{"compound": "gas-phase dissociative electron attachment e⁻ + Se(NHMe)2 → Se(NHMe) + NHMe⁻", "method": "ωB97M-V//ωB97X-D3(BJ)", "remark": "not checked against measurements", "thermochemical threshold Eth(0 K) [eV]": 1.69}
{"compound": "the gas-phase dissociative ionization e⁻ + Cr(OH) → Cr⁺ + OH + 2 e⁻", "method": "PBE0-D3(BJ)//ωB97X-D3(BJ)", "remark": "not checked against measurements", "thermochemical threshold Eth(0 K) [eV]": 10.53}
{"compound": "Cu-substituted Ir(100) (one host atom replaced in the top layer)", "method": "rev-vdW-DF2", "remark": "this method missed its lab check on pure metals; the real surface reconstructs, unlike this one", "substitutional energy of Cu at the Ir site (μ_Cu and μ_Ir from the pure solids) [eV]": -0.18, "energy change on moving the impurity to this site from an equivalent site 3.8 Å below the surface [eV]": -0.71}
{"compound": "a-In–Ga–Zn–O with cation ratio In:Ga:Zn = 1:1:2", "system": "Zn atom (bonded to 4 O; 3.64 Å from the defect) at an O vacancy holding two H (charge 0; as two H on metals; the missing O was bonded to 1 In, 1 Ga and 2 Zn; nearest metals In at 1.9 Å, Zn at 2.4 Å, Zn at 2.4 Å, Ga at 2.7 Å and Zn at 3.4 Å)", "method": "HSE06 on r2SCAN geometries", "remark": "such values missed their lab check; a learned potential made the glass; includes a lasting rearrangement of the glass", "QCC C_Q for Zn-67 [MHz]": 27.7}